Calculated properties

compound & symmetry & case & functional & remark & result \\
\hline
Sc$_{2}$PN & P4/mmm & - & DFT-HSE06 & - & computed band gap 0.0 eV \\
MgAu$_{3}$Zn$_{4}$ (010) & C2/m & 9.1 Å thick layer & DFT-HSE06 & - & density of states within about 0.2 eV of the Fermi level 0.227 states/eV per atom \\
YRh$_{2}$B$_{2}$C (100) & I4/mmm & 3.7 Å thick layer & DFT-HSE06 & - & density of states within about 0.2 eV of the Fermi level 0.270 states/eV per atom \\
monazite-type LaVO$_{4}$ & - & calcium dopant on a lanthanum site, 1/4 substitution & AM05 & doubtful & net spin moment of the cell 0.232 μB; largest spin moment on one atom 0.154 μB \\
Hf$_{2}$Ta$_{3}$ & - & (001)-cut slab, ≈9-Å-thick layer, film plane {433} in the underlying cubic frame, outermost Hf exchanged for Ti & DFT-PBEsol & - & mean distance to the nearest neighbour 2.701 Å; height between the outermost atoms 7.669 Å; distance from a replaced site to the nearest atom of the rest of the film 2.740 Å \\
CdP$_{2}$ & Pna2$_{1}$ & aluminum dopant on a cadmium site, 1/8 substitution & PET-OMAD-S (machine-learned potential) & - & substitution energy -0.1 eV \\
Fe2Ni5 & C2/c & (110) surface, 8.0 Å film & DFT (LDA) & - & density of states within about 0.2 eV of the Fermi level 1.038 states/eV per atom; spin polarisation near the Fermi level -64.20 %; largest spin moment on one atom 2.905 μB \\
cubic BaFeO3 & Pm-3m & In substituting for Fe, 1 in 8 & PBEsol+DMFT & - & largest lasting moment of a d shell in the paramagnet 3.860 μB; largest instantaneous moment of a d shell 4.009 μB \\
SrV3O7 & Pmmn & Cl substituting for O (2-fold site), 7.14% Cl & r2SCAN+rVV10 & doubtful: it relaxed to a cell whose proportions differ from the given one's by over 8% & net spin moment of the cell 7 μB; largest spin moment on one atom 1.603 μB \\
Y$_{4}$Ag & I4/m & neutral silver self-interstitial, 25-site supercell, μ_Ag at the Ag-rich limit & DFT-HSE06 & doubtful: it includes the strain energy of another functional's geometry & formation energy 0.9 eV \\
SrZn$_{2}$F$_{6}$ (11-20) & P-31m & 8.0 Å thick layer & r2SCAN+D3(BJ)-ATM & - & electron affinity 2.9 eV \\
Au$_{8}$Cu$_{6}$InGa & Cmmm & - & DFT-r2SCAN & - & density of states within about 0.4 eV of the Fermi level 0.289 states/eV per atom \\
PtSn$_{2}$Nb$_{2}$S$_{10}$ & Cm & isolated sheet, 2-layer stack & HSE06+D3(BJ) & doubtful & electron affinity 5.7 eV \\
Sc$_{3}$TaPt$_{12}$ & P4/mmm & neutral oxygen interstitial, 32-atom host supercell, chemical potentials taken from the elemental phases & SevenNet-l3i5 (machine-learned potential) & - & formation energy 0.2 eV \\
YCrPt$_{6}$ & P4/mmm & palladium dopant on a platinum site (next to 8 Pt and 4 Y), 1/24 substitution & DFT-r2SCAN & - & lattice constant a 3.992 Å; lattice constant c 8.054 Å; mean distance from the doped site to its 12 nearest neighbours 2.890 Å; change in volume per atom -0.038 % \\
H$_{2}$FePO$_{5}$ & C2/c & nitrogen dopant on an oxygen site (next to 2 H), with 10% nitrogen & evGW@r2SCAN & not the ground state; doubtful & computed widest gap near the Fermi level 2.332 eV \\
Y$_{3}$RhSi$_{3}$ & P-1 & silver dopant on a rhodium site, 1/4 substitution & MACE-MPA-0 (machine-learned potential) & - & substitution energy 1.7 eV \\
Sr$_{5}$Ca$_{3}$Ni$_{2}$S$_{12}$ & R32 & - & optPBE-vdW & doubtful: it includes the strain energy of another functional's geometry & formation energy -1.7 eV/atom \\
TiNiGe & - & (110)-cut slab, thickness: approx. 8 Å, indexing: ordered cell & optB86b-vdW & doubtful: the gap is so narrow that the bands may be crossed or inverted & computed smallest direct gap 0.115 eV \\
BaRh2Zn & R3m & (11-20) surface, 8.7 Å film & DFT-HSE06 & - & computed band gap 0.0 eV \\
HfSnSe4 & P-3m1 & - & r2SCAN+D3(BJ) & - & lattice constant a 3.787 Å; lattice constant c 12.43 Å \\
NbWMo$_{2}$Si$_{2}$Ge$_{6}$ & Imm2 & - & DFT-PBEsol & - & volume 15 Å³/atom \\
ordered Ga$_{0.5}$Al$_{0.5}$P (11-20) & R-3m & 3.8 Å thick layer & DFT-PBEsol & doubtful: this method may have relaxed the cell to another structure than the given one & electron affinity 4.8 eV \\
PbReF$_{6}$ & R-3 & neutral fluorine self-interstitial, supercell size: 32 atoms & BEEF-vdW & - & net spin moment of the cell 11 μB; largest spin moment on one atom 2.302 μB \\
V$_{4}$C$_{2}$PS (11-20) & P-6m2 & 6.1 Å thick layer & DFT-PBEsol & - & surface energy 2.5 J/m2 \\
Hf2TaSn2Se10 & C2/m & sheet, 1 layer & rVV10 & - & cleavage energy 0.4 J/m2 \\
LaCu$_{2}$SnSb (110) & P4/nmm & 6.6 Å thick layer & DFT-r2SCAN & doubtful: the cells may differ in a second way, such as a distortion that only some of them made, so their differences needn't come from the stated change & work function 4.1 eV \\
Fe$_{5}$Ir$_{4}$ & I4/mmm & - & DFT-HSE06 & not the ground state & computed band gap 0.0 eV \\
Hf$_{2}$Ta$_{2}$S$_{5}$Se$_{3}$ & P3m1 & neutral selenium-on-sulfur antisite defect (site 5 of 5), 36-atom host supercell, chemical potentials taken from the elemental phases & HSE06+D3(BJ) & doubtful: it includes the strain energy of another functional's geometry & formation energy 0.3 eV \\
TiCo$_{2}$Al$_{5}$ & I4/mmm & neutral aluminum vacancy (13-fold site), supercell size: 32 atoms & DFT-PBEsol & - & mean outward shift of the defect site's first shell of neighbours -0.023 Å; largest shift of a host atom 0.073 Å \\
Ag$_{2}$Al$_{2}$S$_{3}$O & C2 & - & G0W0+BSE & - & refractive index at 589 nm with excitons 2.322 \\
CuSnSb$_{2}$ (110) & I-42d & 4.3 Å thick layer & HLE17 & doubtful & density of states within about 0.2 eV of the Fermi level 0.730 states/eV per atom \\